Simulation summary

Within SG4, MgAg₂SiTe₄ in I4̄2m, No. 121 (-2% biaxial strain in the (100) plane) is found to have a V/N of 29.9 Å3/atom.